DFT results

At the HSE06 level, a Fe-on-In substitution (Fe_In) in cubic indium(III) oxide (In site, CN = 6 (O), d_avg = 2.19 Å, M = 4 μB (q = +1), 5 μB (q = 0)) (remark: such energies were too low in their lab check) shows a vertical PL energy, conduction band electron captured by the defect at q = +1 of 0.78 eV.
At the HSE06 level, Li on In's site in zinc-blende InP (F-43m) (net spin 1 μB at charge -1 and 0 μB at charge -2) (remark: such energies were too low in their lab check) shows a vertical PL energy, conduction band electron captured by the defect at q = -1 of 0.70 eV and a vertical valence-band-to-defect transition energy, initial charge -1 of 0.65 eV.
According to HISS, a Rh interstitial defect (Rh_i) in beta-silicon nitride (net magnetization 1 μB (q = 0), 0 μB (q = -1)) (remark: such values missed their lab check) has a vertical PL energy, conduction band electron captured by the defect at q = 0 of 0.55 eV, a vertical photoionisation energy for electron release from charge state -1 of 2.91 eV, a vertical emission energy for radiative hole capture at charge state -1 of 3.71 eV and a vertical valence-band-to-defect transition energy, initial charge 0 of 6.07 eV.
At the HISS level, a Cd-on-Al substitution (Cd_Al) in wurtzite aluminum nitride (P6_3mc) (net magnetization 2 μB (q = +1), 1 μB (q = 0)) (remark: such values missed their lab check) shows a vertical PL energy, conduction band electron captured by the defect at q = +1 of 5.24 eV, a vertical photoionisation energy for electron release from charge state 0 of 6.55 eV, a vertical emission energy for radiative hole capture at charge state 0 of 0.06 eV and a vertical valence-band-to-defect transition energy, initial charge +1 of 1.38 eV.
According to HSE06, a Ge-on-Zr substitution (Ge_Zr) in monoclinic zirconium dioxide (net magnetization 1 μB (q = -1), 0 μB (q = -2)) (remark: one charge is never the lowest (negative U); the host also self-traps holes; such energies were too low in their lab check) has a vertical emission energy for radiative hole capture at charge state -2 of 2.34 eV and a vertical valence-band-to-defect transition energy, initial charge -1 of 4.61 eV.
According to HISS, a Pt-on-Si substitution (Pt_Si) in alpha-quartz silicon dioxide (P3_221) (net magnetization 2 μB (q = 0), 1 μB (q = -1)) (remark: such values missed their lab check) has a vertical PL energy, conduction band electron captured by the defect at q = 0 of 4.10 eV, a vertical photoionisation energy for electron release from charge state -1 of 6.26 eV, a vertical emission energy for radiative hole capture at charge state -1 of 2.72 eV and a vertical valence-band-to-defect transition energy, initial charge 0 of 4.88 eV.
According to HSE06, a N-on-O substitution (N_O) in monoclinic hafnia (O sublattice position coordinated by 3 Hf atoms, mean separation 2.08 Å, total spin magnetization 1 μB (charge state 0), 0 μB (charge state -1), metastable state of the -1 defect) (remark: one charge is never the lowest (negative U); the host also self-traps holes; such energies were too low in their lab check) has a vertical emission energy for radiative hole capture at charge state -1 of 1.00 eV and a vertical valence-band-to-defect transition energy, initial charge 0 of 3.34 eV.
According to DD-r2SCAN, Sb on Ge's site next to a vacancy of Ge in diamond-cubic Ge (Fd-3m) (net spin 1 μB at charge 0 and 2 μB at charge -1) (remark: the spin is unsure; depends on the cell's size; such values missed their lab check) has a vertical PL energy, conduction band electron captured by the defect at q = 0 of 0.50 eV, a vertical photoionisation energy for electron release from charge state -1 of 0.55 eV, a vertical emission energy for radiative hole capture at charge state -1 of 0.15 eV and a vertical valence-band-to-defect transition energy, initial charge 0 of 0.20 eV.